DFT results

compound, space group, lab value, method, result
D03 AlFe3, -, saturation moment per atom 1.3 μB, PBE, net spin moment 1.49 μB per atom
CGe, P3m1, -, r²SCAN+D3(BJ), ε_s 10.5